Computed values

the aqueous cleavage of the Si-N bond of Si(CH3)2(NH2)-NHSiH3 (a cluster model of SiCN) by HF with H3PO4, 3 further explicit waters, etchant at 1 mol/L, its parts already together, associative path; ωB97M-V/SMD//B3LYP-D4 (remark: this method missed its lab check; ωB97M-V's Si-N barriers are far below those from measured etch rates); gas-phase electronic energy term in the Gibbs free energy barrier ΔG‡ at 25 °C 135.3 kJ/mol; continuum solvation correction ΔΔG_solv to the free-energy barrier at 25 °C -107.4 kJ/mol; zero-point vibrational energy (ZPVE) contribution to the Gibbs energy of activation at 25 °C -0.8 kJ/mol; ΔH‡_thermal (25 °C, excl. ZPE) -2.4 kJ/mol; entropy correction (-TΔS) to the Gibbs activation energy at 25 °C 4.6 kJ/mol
cleavage of Si-O in Si(CH2CH2CF3)(OH)2-OSiH3(aq) under acid hydrolysis by H3O⁺, cluster model of a low-k dielectric film or silane monolayer, 3 further explicit waters, etchant at 1 mol/L, associative path; ωB97M-V/SMD//B3LYP-D4 (remark: this method missed its lab check; probably too high, as the hydronium must stay beside the bond); gas-phase electronic energy term in the Gibbs free energy barrier ΔG‡ at 25 °C 10.5 kJ/mol; continuum solvation correction ΔΔG_solv to the free-energy barrier at 25 °C 12.8 kJ/mol; zero-point vibrational energy (ZPVE) contribution to the Gibbs energy of activation at 25 °C 8.6 kJ/mol; ΔH‡_thermal (25 °C, excl. ZPE) -6.6 kJ/mol; entropy correction (-TΔS) to the Gibbs activation energy at 25 °C 71.9 kJ/mol
aqueous cleavage of the Si-O bond of Si(CH3)2-O in the ring Si(CH3)2O(SiH2O)3 (a cluster model of a low-k organosilicate) by acid hydrolysis with H3O⁺, 3 further explicit waters, etchant at 1 mol/L, associative path; ωB97M-V/SMD//B3LYP-D4 (remark: this method missed its lab check; probably too high, as the hydronium must stay beside the bond); gas-phase electronic energy term in the Gibbs free energy barrier ΔG‡ at 25 °C -7.6 kJ/mol; continuum solvation correction ΔΔG_solv to the free-energy barrier at 25 °C 45.5 kJ/mol; zero-point vibrational energy (ZPVE) contribution to the Gibbs energy of activation at 25 °C 5.6 kJ/mol; ΔH‡_thermal (25 °C, excl. ZPE) -2.5 kJ/mol; entropy correction (-TΔS) to the Gibbs activation energy at 25 °C 59.1 kJ/mol
wet-etch reaction in which liquid water breaks the Ge-Ge bond of germanium modeled as a Ge(GeH3)(OH)F-GeH3 cluster, 3 further explicit waters, in pure water, associative path; ωB97M-V/SMD//B3LYP-D4 (remark: this method missed its lab check; ωB97M-V's barriers for Ge and SiGe are far above those from measured etch rates); gas-phase electronic energy term in the Gibbs free energy barrier ΔG‡ at 25 °C 108.5 kJ/mol; continuum solvation correction ΔΔG_solv to the free-energy barrier at 25 °C -18.3 kJ/mol; zero-point vibrational energy (ZPVE) contribution to the Gibbs energy of activation at 25 °C 0.8 kJ/mol; ΔH‡_thermal (25 °C, excl. ZPE) -2.5 kJ/mol; entropy correction (-TΔS) to the Gibbs activation energy at 25 °C 49.5 kJ/mol
the aqueous cleavage of the Ge-O bond of Ge(OH)3-OGe(OH)3 (a cluster model of GeO2) by HF, 6 further explicit waters, etchant at 1 mol/L, associative path; ωB97M-V/SMD//B3LYP-D4 (remark: this method missed its lab check); gas-phase electronic energy term in the Gibbs free energy barrier ΔG‡ at 25 °C -81.0 kJ/mol; continuum solvation correction ΔΔG_solv to the free-energy barrier at 25 °C 18.9 kJ/mol; zero-point vibrational energy (ZPVE) contribution to the Gibbs energy of activation at 25 °C 15.9 kJ/mol; ΔH‡_thermal (25 °C, excl. ZPE) -6.2 kJ/mol; entropy correction (-TΔS) to the Gibbs activation energy at 25 °C 72.3 kJ/mol
OH⁻ attack on an AlCl2(H2O)-NH2 cluster representing AlN with Al–N bond rupture in aqueous medium, 3 further explicit waters, etchant at 1 mol/L, hydrolysis; ωB97M-V/SMD//B3LYP-D4 (remark: this method missed its lab check; the metal has fewer neighbors than in many solids, so may react far more easily than its film; the metal may hold too few waters; ωB97M-V's barriers on metals are below measured ones); gas-phase electronic energy term in the Gibbs free energy barrier ΔG‡ at 25 °C 39.1 kJ/mol; continuum solvation correction ΔΔG_solv to the free-energy barrier at 25 °C 0.6 kJ/mol; zero-point vibrational energy (ZPVE) contribution to the Gibbs energy of activation at 25 °C -8.5 kJ/mol; ΔH‡_thermal (25 °C, excl. ZPE) 1.0 kJ/mol; entropy correction (-TΔS) to the Gibbs activation energy at 25 °C -2.6 kJ/mol
the aqueous cleavage of the Ti-O bond of Ti(OH)3-OTi(OH)3 (a cluster model of TiO2) by acid hydrolysis with H3O⁺, 1 further explicit water, etchant at 1 mol/L, hydrolysis; ωB97M-V/SMD//B3LYP-D4 (remark: this method missed its lab check; the metal has fewer neighbors than in many solids, so may react far more easily than its film; the metal may hold too few waters; with so few waters the barrier may be far off; ωB97M-V's barriers on metals are below measured ones; forms with a further bridge, which can be much lower, were left out); gas-phase electronic energy term in the Gibbs free energy barrier ΔG‡ at 25 °C 50.2 kJ/mol; continuum solvation correction ΔΔG_solv to the free-energy barrier at 25 °C -7.1 kJ/mol; zero-point vibrational energy (ZPVE) contribution to the Gibbs energy of activation at 25 °C 4.4 kJ/mol; ΔH‡_thermal (25 °C, excl. ZPE) -4.8 kJ/mol; entropy correction (-TΔS) to the Gibbs activation energy at 25 °C 9.0 kJ/mol
the aqueous cleavage of the Al-P bond of Al(OH)2(H2O)-PH2 (a cluster model of AlP) by HF, 3 further explicit waters, etchant at 1 mol/L, a path on which the metal first binds the new group; ωB97M-V/SMD//B3LYP-D4 (remark: this method missed its lab check; the metal has fewer neighbors than in many solids, so may react far more easily than its film; the metal may hold too few waters; ωB97M-V's barriers on metals are below measured ones); gas-phase electronic energy term in the Gibbs free energy barrier ΔG‡ at 25 °C 53.0 kJ/mol; continuum solvation correction ΔΔG_solv to the free-energy barrier at 25 °C -0.8 kJ/mol; zero-point vibrational energy (ZPVE) contribution to the Gibbs energy of activation at 25 °C -11.5 kJ/mol; ΔH‡_thermal (25 °C, excl. ZPE) -2.3 kJ/mol; entropy correction (-TΔS) to the Gibbs activation energy at 25 °C 7.2 kJ/mol
F⁻-assisted hydrolysis of the Si–O bond in Si(OSiH3)2F-OSiH3 (SiO2 cluster model) in aqueous solution, 3 further explicit waters, etchant at 1 mol/L, associative path; ωB97M-V/SMD//B3LYP-D4 (remark: this method missed its lab check); gas-phase electronic energy term in the Gibbs free energy barrier ΔG‡ at 25 °C -62.3 kJ/mol; continuum solvation correction ΔΔG_solv to the free-energy barrier at 25 °C 37.5 kJ/mol; zero-point vibrational energy (ZPVE) contribution to the Gibbs energy of activation at 25 °C 4.9 kJ/mol
Si-O bond breaking by H2O in the water-solvated Si(OSiH3)F2-OSiH3 cluster model of SiO2, no further explicit waters, etchant at 1 mol/L, direct path with no adduct; ωB97M-V/SMD//B3LYP-D4 (remark: this method missed its lab check); gas-phase electronic energy term in the Gibbs free energy barrier ΔG‡ at 25 °C 99.6 kJ/mol; continuum solvation correction ΔΔG_solv to the free-energy barrier at 25 °C -6.2 kJ/mol; zero-point vibrational energy (ZPVE) contribution to the Gibbs energy of activation at 25 °C 0.9 kJ/mol; ΔH‡_thermal (25 °C, excl. ZPE) -5.4 kJ/mol; entropy correction (-TΔS) to the Gibbs activation energy at 25 °C 37.1 kJ/mol
reaction SiF3-Si(OH)3 + OH⁻ (Si-Si cleavage, aqueous, Si cluster model), 3 further explicit waters, etchant at 1 mol/L, associative path; ωB97M-V/SMD//B3LYP-D4 (remark: this method missed its lab check); gas-phase electronic energy term in the Gibbs free energy barrier ΔG‡ at 25 °C 13.9 kJ/mol; continuum solvation correction ΔΔG_solv to the free-energy barrier at 25 °C 85.4 kJ/mol; zero-point vibrational energy (ZPVE) contribution to the Gibbs energy of activation at 25 °C -6.0 kJ/mol; ΔH‡_thermal (25 °C, excl. ZPE) 1.0 kJ/mol; entropy correction (-TΔS) to the Gibbs activation energy at 25 °C -6.0 kJ/mol
the aqueous cleavage of the Si-Si bond of SiH2-Si on an edge of a ten-atom cage cut from silicon and capped with H, as on a (100) face (a cluster model of silicon) by water (helped by NH3), 3 further explicit waters, etchant at 1 mol/L, direct path with no adduct; ωB97M-V/SMD//B3LYP-D4 (remark: this method missed its lab check); gas-phase electronic energy term in the Gibbs free energy barrier ΔG‡ at 25 °C 39.6 kJ/mol; continuum solvation correction ΔΔG_solv to the free-energy barrier at 25 °C -15.6 kJ/mol; zero-point vibrational energy (ZPVE) contribution to the Gibbs energy of activation at 25 °C -3.4 kJ/mol; ΔH‡_thermal (25 °C, excl. ZPE) 2.3 kJ/mol; entropy correction (-TΔS) to the Gibbs activation energy at 25 °C 51.3 kJ/mol
the aqueous cleavage of the Si-N bond of SiF2-NH in the ring SiF2NH(SiH2NH) (a cluster model of silicon nitride) by water, 3 further explicit waters, in pure water, associative path; ωB97M-V/SMD//B3LYP-D4 (remark: this method missed its lab check; ωB97M-V's Si-N barriers are far below those from measured etch rates); gas-phase electronic energy term in the Gibbs free energy barrier ΔG‡ at 25 °C 18.7 kJ/mol; continuum solvation correction ΔΔG_solv to the free-energy barrier at 25 °C -34.7 kJ/mol; zero-point vibrational energy (ZPVE) contribution to the Gibbs energy of activation at 25 °C -1.4 kJ/mol; ΔH‡_thermal (25 °C, excl. ZPE) -2.8 kJ/mol; entropy correction (-TΔS) to the Gibbs activation energy at 25 °C 47.8 kJ/mol
Si–C bond cleavage by HF in the low-k organosilicate cluster model Si(OH)3-CH3 in aqueous solution, no further explicit waters, etchant at 1 mol/L, associative path; ωB97M-V/SMD//B3LYP-D4 (remark: this method missed its lab check); gas-phase electronic energy term in the Gibbs free energy barrier ΔG‡ at 25 °C 131.4 kJ/mol; continuum solvation correction ΔΔG_solv to the free-energy barrier at 25 °C -10.1 kJ/mol; zero-point vibrational energy (ZPVE) contribution to the Gibbs energy of activation at 25 °C 3.5 kJ/mol; ΔH‡_thermal (25 °C, excl. ZPE) -4.9 kJ/mol; entropy correction (-TΔS) to the Gibbs activation energy at 25 °C 38.0 kJ/mol
wet-etch reaction in which liquid water breaks the Si-Si bond of silicon modeled as a SiH(SiH3)2-SiH3 cluster, 1 further explicit water, in pure water, direct path with no adduct; ωB97M-V/SMD//B3LYP-D4 (remark: this method missed its lab check; a structure keeps a stray imaginary mode); gas-phase electronic energy term in the Gibbs free energy barrier ΔG‡ at 25 °C 159.7 kJ/mol; continuum solvation correction ΔΔG_solv to the free-energy barrier at 25 °C -35.1 kJ/mol; zero-point vibrational energy (ZPVE) contribution to the Gibbs energy of activation at 25 °C 0.9 kJ/mol; ΔH‡_thermal (25 °C, excl. ZPE) -2.3 kJ/mol; entropy correction (-TΔS) to the Gibbs activation energy at 25 °C 39.8 kJ/mol
Si(OH)3-OH + H2O (HF-assisted) in water, Si-O bond cleavage, 3 further explicit waters, etchant at 1 mol/L, associative path; ωB97M-V/SMD//B3LYP-D4 (remark: this method missed its lab check); gas-phase electronic energy term in the Gibbs free energy barrier ΔG‡ at 25 °C -3.7 kJ/mol; continuum solvation correction ΔΔG_solv to the free-energy barrier at 25 °C 13.6 kJ/mol; zero-point vibrational energy (ZPVE) contribution to the Gibbs energy of activation at 25 °C 15.7 kJ/mol; ΔH‡_thermal (25 °C, excl. ZPE) -5.1 kJ/mol; entropy correction (-TΔS) to the Gibbs activation energy at 25 °C 62.5 kJ/mol
OH⁻ attack on a GaCl2(H2O)-OGa(OH)2(H2O) cluster representing Ga2O3 with Ga–O bond rupture in aqueous medium, 3 further explicit waters, etchant at 1 mol/L, hydrolysis; ωB97M-V/SMD//B3LYP-D4 (remark: this method missed its lab check; the metal has fewer neighbors than in many solids, so may react far more easily than its film; the metal may hold too few waters; ωB97M-V's barriers on metals are below measured ones; forms with a further bridge, which can be much lower, were left out); gas-phase electronic energy term in the Gibbs free energy barrier ΔG‡ at 25 °C 48.9 kJ/mol; continuum solvation correction ΔΔG_solv to the free-energy barrier at 25 °C -22.5 kJ/mol; zero-point vibrational energy (ZPVE) contribution to the Gibbs energy of activation at 25 °C -1.0 kJ/mol; ΔH‡_thermal (25 °C, excl. ZPE) -2.4 kJ/mol; entropy correction (-TΔS) to the Gibbs activation energy at 25 °C 4.7 kJ/mol
the aqueous cleavage of the In-N bond of InF2(H2O)-NHIn(OH)2(H2O) (a cluster model of InN) by HF, 3 further explicit waters, etchant at 1 mol/L, a path on which the metal first binds the new group; ωB97M-V/SMD//B3LYP-D4 (remark: this method missed its lab check; the metal has fewer neighbors than in many solids, so may react far more easily than its film; the metal may hold too few waters; ωB97M-V's barriers on metals are below measured ones; forms with a further bridge, which can be much lower, were left out); gas-phase electronic energy term in the Gibbs free energy barrier ΔG‡ at 25 °C 64.9 kJ/mol; continuum solvation correction ΔΔG_solv to the free-energy barrier at 25 °C 11.5 kJ/mol; zero-point vibrational energy (ZPVE) contribution to the Gibbs energy of activation at 25 °C -2.8 kJ/mol; ΔH‡_thermal (25 °C, excl. ZPE) -3.4 kJ/mol; entropy correction (-TΔS) to the Gibbs activation energy at 25 °C 6.7 kJ/mol
hydrolysis of the Si–Si bond in the SiGe cluster model Si(OH)3-Si(GeH3)3 in aqueous solution, 3 further explicit waters, in pure water, direct path with no adduct; ωB97M-V/SMD//B3LYP-D4 (remark: this method missed its lab check); gas-phase electronic energy term in the Gibbs free energy barrier ΔG‡ at 25 °C 61.7 kJ/mol; continuum solvation correction ΔΔG_solv to the free-energy barrier at 25 °C -26.6 kJ/mol; zero-point vibrational energy (ZPVE) contribution to the Gibbs energy of activation at 25 °C -0.2 kJ/mol; ΔH‡_thermal (25 °C, excl. ZPE) -2.6 kJ/mol; entropy correction (-TΔS) to the Gibbs activation energy at 25 °C 51.2 kJ/mol
the aqueous cleavage of the Ge-Si bond of GeH2(SiH3)-SiH3 (a cluster model of SiGe) by water, 4 further explicit waters, in pure water, direct path with no adduct; ωB97M-V/SMD//B3LYP-D4 (remark: this method missed its lab check; a structure keeps a stray imaginary mode; ωB97M-V's barriers for Ge and SiGe are far above those from measured etch rates); gas-phase electronic energy term in the Gibbs free energy barrier ΔG‡ at 25 °C 248.4 kJ/mol; continuum solvation correction ΔΔG_solv to the free-energy barrier at 25 °C -89.5 kJ/mol; zero-point vibrational energy (ZPVE) contribution to the Gibbs energy of activation at 25 °C -4.8 kJ/mol; ΔH‡_thermal (25 °C, excl. ZPE) 3.9 kJ/mol; entropy correction (-TΔS) to the Gibbs activation energy at 25 °C 38.9 kJ/mol
the aqueous cleavage of the Y-O bond of Y(OH)F(H2O)-OY(OH)2(H2O) (a cluster model of Y2O3) by acid hydrolysis with H3O⁺, 3 further explicit waters, etchant at 1 mol/L, hydrolysis; ωB97M-V/SMD//B3LYP-D4 (remark: this method missed its lab check; the metal has fewer neighbors than in many solids, so may react far more easily than its film; the metal may hold too few waters; ωB97M-V's barriers on metals are below measured ones; forms with a further bridge, which can be much lower, were left out); gas-phase electronic energy term in the Gibbs free energy barrier ΔG‡ at 25 °C 45.5 kJ/mol; continuum solvation correction ΔΔG_solv to the free-energy barrier at 25 °C 2.3 kJ/mol; zero-point vibrational energy (ZPVE) contribution to the Gibbs energy of activation at 25 °C -1.0 kJ/mol; ΔH‡_thermal (25 °C, excl. ZPE) -4.4 kJ/mol; entropy correction (-TΔS) to the Gibbs activation energy at 25 °C 8.3 kJ/mol
Ge–Si bond oxidation by aqueous H2O2/HF in the GeH(SiH3)(OH)-SiH3 cluster model of SiGe, 3 further explicit waters, etchant at 1 mol/L, its parts already together, multistep oxidation; ωB97M-V/SMD//B3LYP-D4 (remark: this method missed its lab check; ωB97M-V's barriers for Ge and SiGe are far above those from measured etch rates); gas-phase electronic energy term in the Gibbs free energy barrier ΔG‡ at 25 °C 12.4 kJ/mol; continuum solvation correction ΔΔG_solv to the free-energy barrier at 25 °C 16.7 kJ/mol; zero-point vibrational energy (ZPVE) contribution to the Gibbs energy of activation at 25 °C 0.8 kJ/mol; ΔH‡_thermal (25 °C, excl. ZPE) 4.9 kJ/mol; entropy correction (-TΔS) to the Gibbs activation energy at 25 °C 41.6 kJ/mol
aqueous YF2(H2O)-OY(OH)2(H2O) + HF + H3O⁺ reaction (Y–O cleavage, Y2O3 cluster model), 3 further explicit waters, etchant at 1 mol/L, its parts already together, a path on which the metal first binds the new group; ωB97M-V/SMD//B3LYP-D4 (remark: this method missed its lab check; the metal has fewer neighbors than in many solids, so may react far more easily than its film; the metal may hold too few waters; ωB97M-V's barriers on metals are below measured ones; forms with a further bridge, which can be much lower, were left out); gas-phase electronic energy term in the Gibbs free energy barrier ΔG‡ at 25 °C 124.9 kJ/mol; continuum solvation correction ΔΔG_solv to the free-energy barrier at 25 °C -65.0 kJ/mol; zero-point vibrational energy (ZPVE) contribution to the Gibbs energy of activation at 25 °C -8.5 kJ/mol; ΔH‡_thermal (25 °C, excl. ZPE) 1.2 kJ/mol; entropy correction (-TΔS) to the Gibbs activation energy at 25 °C -5.1 kJ/mol
Si-C bond rupture in the Si(OH)3-C6H5 model cluster by OH⁻(aq), representing a pristine or plasma-processed low-k film, 3 further explicit waters, etchant at 1 mol/L, associative path; ωB97M-V/SMD//B3LYP-D4 (remark: this method missed its lab check; B3LYP-D4 and ωB97M-V disagree, so the saddle may be misplaced); gas-phase electronic energy term in the Gibbs free energy barrier ΔG‡ at 25 °C 67.4 kJ/mol; continuum solvation correction ΔΔG_solv to the free-energy barrier at 25 °C 37.0 kJ/mol; zero-point vibrational energy (ZPVE) contribution to the Gibbs energy of activation at 25 °C 3.1 kJ/mol; ΔH‡_thermal (25 °C, excl. ZPE) -6.0 kJ/mol; entropy correction (-TΔS) to the Gibbs activation energy at 25 °C 14.0 kJ/mol
oxidation of the Ga–Sb bond in the GaSb cluster model GaCl2(H2O)-SbH2 by Br2 in aqueous solution, 3 further explicit waters, etchant at 1 mol/L, multistep oxidation; ωB97M-V/SMD//B3LYP-D4 (remark: this method missed its lab check; a deeper minimum may come first, from which it would be higher; rough, as its top isn't a saddle; the metal has fewer neighbors than in many solids, so may react far more easily than its film; the metal may hold too few waters; ωB97M-V's barriers on metals are below measured ones); gas-phase electronic energy term in the Gibbs free energy barrier ΔG‡ at 25 °C -115.4 kJ/mol; continuum solvation correction ΔΔG_solv to the free-energy barrier at 25 °C 68.5 kJ/mol; ΔH‡_thermal (25 °C, excl. ZPE) 1.3 kJ/mol
Si-Si bond cleavage in SiH2F-SiH3 (a cluster model of silicon) by F⁻ in aqueous solution, 3 further explicit waters, etchant at 1 mol/L, associative path; ωB97M-V/SMD//B3LYP-D4 (remark: this method missed its lab check; rough, as its top isn't a saddle); gas-phase electronic energy term in the Gibbs free energy barrier ΔG‡ at 25 °C 48.1 kJ/mol; continuum solvation correction ΔΔG_solv to the free-energy barrier at 25 °C 20.5 kJ/mol; ΔH‡_thermal (25 °C, excl. ZPE) 0.2 kJ/mol; entropy correction (-TΔS) to the Gibbs activation energy at 25 °C -2.2 kJ/mol
Ge-Si bond breaking by H2O in the water-solvated GeH2F-SiH3 cluster model of SiGe, 3 further explicit waters, in pure water, direct path with no adduct; ωB97M-V/SMD//B3LYP-D4 (remark: this method missed its lab check; ωB97M-V's barriers for Ge and SiGe are far above those from measured etch rates); gas-phase electronic energy term in the Gibbs free energy barrier ΔG‡ at 25 °C 183.6 kJ/mol; continuum solvation correction ΔΔG_solv to the free-energy barrier at 25 °C -53.8 kJ/mol; zero-point vibrational energy (ZPVE) contribution to the Gibbs energy of activation at 25 °C -4.1 kJ/mol; ΔH‡_thermal (25 °C, excl. ZPE) 0.6 kJ/mol; entropy correction (-TΔS) to the Gibbs activation energy at 25 °C 39.7 kJ/mol
the aqueous cleavage of the Si-O bond of SiF-O at a bridgehead of the cage Si(OSiH2O)3SiH (a cluster model of SiO2) by HF with H3O⁺, 3 further explicit waters, etchant at 1 mol/L, its parts already together, associative path; ωB97M-V/SMD//B3LYP-D4 (remark: this method missed its lab check); gas-phase electronic energy term in the Gibbs free energy barrier ΔG‡ at 25 °C 25.9 kJ/mol; continuum solvation correction ΔΔG_solv to the free-energy barrier at 25 °C -37.9 kJ/mol; zero-point vibrational energy (ZPVE) contribution to the Gibbs energy of activation at 25 °C 18.0 kJ/mol; ΔH‡_thermal (25 °C, excl. ZPE) -1.8 kJ/mol; entropy correction (-TΔS) to the Gibbs activation energy at 25 °C 61.9 kJ/mol
wet-etch step in which HCl in water breaks the Sc-O bond of the Sc2O3 cluster model Sc(OH)2(H2O)-OSc(OH)2(H2O), 3 further explicit waters, etchant at 1 mol/L, its parts already together, a path on which the metal first binds the new group; ωB97M-V/SMD//B3LYP-D4 (remark: this method missed its lab check; the metal has fewer neighbors than in many solids, so may react far more easily than its film; the metal may hold too few waters; ωB97M-V's barriers on metals are below measured ones; forms with a further bridge, which can be much lower, were left out); gas-phase electronic energy term in the Gibbs free energy barrier ΔG‡ at 25 °C 22.8 kJ/mol; continuum solvation correction ΔΔG_solv to the free-energy barrier at 25 °C 22.9 kJ/mol; zero-point vibrational energy (ZPVE) contribution to the Gibbs energy of activation at 25 °C -1.5 kJ/mol; ΔH‡_thermal (25 °C, excl. ZPE) -4.2 kJ/mol
oxidative reaction between the ClO⁻ ion and the Si–H bond of Si(GeH3)3–H (model cluster for SiGe) in aqueous medium, 3 further explicit waters, etchant at 1 mol/L, multistep oxidation; ωB97M-V/SMD//B3LYP-D4 (remark: this method missed its lab check; only the oxidant's O transfer was searched, and its Cl transfer may be much faster); gas-phase electronic energy term in the Gibbs free energy barrier ΔG‡ at 25 °C -31.8 kJ/mol; continuum solvation correction ΔΔG_solv to the free-energy barrier at 25 °C 73.1 kJ/mol; zero-point vibrational energy (ZPVE) contribution to the Gibbs energy of activation at 25 °C 2.1 kJ/mol; ΔH‡_thermal (25 °C, excl. ZPE) 0.4 kJ/mol; entropy correction (-TΔS) to the Gibbs activation energy at 25 °C 56.4 kJ/mol
aqueous cleavage of the Ti-N bond of Ti(OH)3-NHTi(OH)3 (a cluster model of the oxidised surface of a nitride of Ti) by oxalic acid, 3 further explicit waters, etchant at 1 mol/L, a path on which the metal first binds the new group; ωB97M-V/SMD//B3LYP-D4 (remark: this method missed its lab check; the metal has fewer neighbors than in many solids, so may react far more easily than its film; the metal may hold too few waters; ωB97M-V's barriers on metals are below measured ones; forms with a further bridge, which can be much lower, were left out); gas-phase electronic energy term in the Gibbs free energy barrier ΔG‡ at 25 °C 48.4 kJ/mol; continuum solvation correction ΔΔG_solv to the free-energy barrier at 25 °C -13.7 kJ/mol; zero-point vibrational energy (ZPVE) contribution to the Gibbs energy of activation at 25 °C -0.8 kJ/mol; ΔH‡_thermal (25 °C, excl. ZPE) 0.0 kJ/mol; entropy correction (-TΔS) to the Gibbs activation energy at 25 °C -0.2 kJ/mol
wet-etch step in which H3PO4 in water breaks the Ta-O bond of the Ta2O5 cluster model TaO(OH)2-OTaO(OH)2, 6 further explicit waters, etchant at 1 mol/L, a path on which the metal first binds the new group; ωB97M-V/SMD//B3LYP-D4 (remark: this method missed its lab check; the metal has fewer neighbors than in many solids, so may react far more easily than its film; the metal may hold too few waters; ωB97M-V's barriers on metals are below measured ones; forms with a further bridge, which can be much lower, were left out); gas-phase electronic energy term in the Gibbs free energy barrier ΔG‡ at 25 °C 71.8 kJ/mol; continuum solvation correction ΔΔG_solv to the free-energy barrier at 25 °C -9.3 kJ/mol; zero-point vibrational energy (ZPVE) contribution to the Gibbs energy of activation at 25 °C 2.5 kJ/mol; ΔH‡_thermal (25 °C, excl. ZPE) -2.5 kJ/mol; entropy correction (-TΔS) to the Gibbs activation energy at 25 °C 4.2 kJ/mol